DFT results

compound & case & functional & remark & result \\
\hline
two-atom system of uncharged Sc and Sb in free space & lowest electronic state found, spin-unrestricted & scalar-relativistic r2SCAN & - & net number of unpaired spins (0.25 Å apart) 2; net number of unpaired spins (0.3 Å apart) 2; net number of unpaired spins (0.35 Å apart) 2; net number of unpaired spins (0.4 Å apart) 0.00; net number of unpaired spins (0.45 Å apart) 0.00; net number of unpaired spins (0.5 Å apart) 2 \\
an isolated pair of neutral Ni and Hf atoms & lowest electronic state found, spin-unrestricted & scalar-relativistic r2SCAN & - & net number of unpaired spins (0.7 Å apart) 4; net number of unpaired spins (0.8 Å apart) 2; net number of unpaired spins (0.9 Å apart) 2; net number of unpaired spins (1 Å apart) 2; net number of unpaired spins (1.4 Å apart) 2; net number of unpaired spins (1.5 Å apart) 2 \\
two-atom system of uncharged Hg and Bi in free space & lowest electronic state found, spin-unrestricted & scalar-relativistic r2SCAN & - & net number of unpaired spins (2.8 Å apart) 3; net number of unpaired spins (3 Å apart) 3 \\
an isolated pair of neutral O and Ge atoms & lowest electronic state found, spin-unrestricted & scalar-relativistic LDA & unlike r2SCAN's & net number of unpaired spins (0.5 Å apart) 0.00 \\
an isolated pair of neutral Si and W atoms & lowest electronic state found, spin-unrestricted & scalar-relativistic MP2 & unlike r2SCAN's & net number of unpaired spins (1 Å apart) 0.00; net number of unpaired spins (1.8 Å apart) 2; net number of unpaired spins (2 Å apart) 0.00; net number of unpaired spins (2.2 Å apart) 0.00 \\
an isolated pair of neutral Ne and Ni atoms & lowest electronic state found, spin-unrestricted & scalar-relativistic Hartree-Fock & unlike r2SCAN's & net number of unpaired spins (1.3 Å apart) 2; net number of unpaired spins (1.4 Å apart) 2; net number of unpaired spins (1.5 Å apart) 2 \\
two-atom system of uncharged Kr and I in free space & lowest electronic state found, spin-unrestricted & scalar-relativistic r2SCAN & - & net number of unpaired spins (3.5 Å apart) 1 \\
two-atom system of uncharged Mn and Te in free space & lowest electronic state found, spin-unrestricted & scalar-relativistic r2SCAN & - & net number of unpaired spins (0.3 Å apart) 1; net number of unpaired spins (0.4 Å apart) 3; net number of unpaired spins (0.45 Å apart) 3; net number of unpaired spins (0.5 Å apart) 3; net number of unpaired spins (0.6 Å apart) 3; net number of unpaired spins (0.7 Å apart) 3 \\
two-atom system of uncharged C and S in free space & lowest electronic state found, spin-unrestricted & scalar-relativistic r2SCAN & - & net number of unpaired spins (0.8 Å apart) 0.00; net number of unpaired spins (0.9 Å apart) 0.00; net number of unpaired spins (1 Å apart) 0.00; net number of unpaired spins (1.1 Å apart) 0.00; net number of unpaired spins (1.2 Å apart) 0.00; net number of unpaired spins (1.3 Å apart) 0.00 \\
two-atom system of uncharged P and Nb in free space & lowest electronic state found, spin-unrestricted & scalar-relativistic CCSD(T) & less sure, as one determinant describes the pair poorly; unlike r2SCAN's & net number of unpaired spins (1.2 Å apart) 2 \\
two-atom system of uncharged He and In in free space & lowest electronic state found, spin-unrestricted & scalar-relativistic ωB97M-V & unlike r2SCAN's & net number of unpaired spins (0.3 Å apart) 1; net number of unpaired spins (0.35 Å apart) 1; net number of unpaired spins (0.4 Å apart) 1; net number of unpaired spins (0.45 Å apart) 1; net number of unpaired spins (0.5 Å apart) 1; net number of unpaired spins (0.6 Å apart) 1 \\
two-atom system of uncharged Sr and La in free space & lowest electronic state found, spin-unrestricted & scalar-relativistic r2SCAN & - & net number of unpaired spins (0.8 Å apart) 1; net number of unpaired spins (0.9 Å apart) 3; net number of unpaired spins (1 Å apart) 3; net number of unpaired spins (1.1 Å apart) 3; net number of unpaired spins (1.2 Å apart) 1; net number of unpaired spins (1.3 Å apart) 5 \\